Simulation summary

Q: What does r²SCAN give for an O vacancy near the interface of amorphous SiO2 on amorphous InGaZnO4 (model 2) (2.9 Å into the amorphous SiO2 from interface 1, at a site bonded to 2 Si) (remark: one site in one model; shallow levels aren't counted; includes a wider rearrangement of the stack; the carrier is trapped on other atoms nearby)?
A: The stable charge with the Fermi level at the VBM of amorphous InGaZnO4 is 2 e and the stable charge with the Fermi level at the CBM of amorphous InGaZnO4 is 0.00 e.

Task: estimate the HSE06 result for an O vacancy with added N near the interface of amorphous Al2O3 on amorphous InGaZnO4 (5.1 Å into the amorphous Al2O3 from interface 1) (remark: one site in one model; shallow levels aren't counted).
Answer: stable charge with the Fermi level at the VBM of amorphous InGaZnO4 1 e and stable charge with the Fermi level at the CBM of amorphous InGaZnO4 -1 e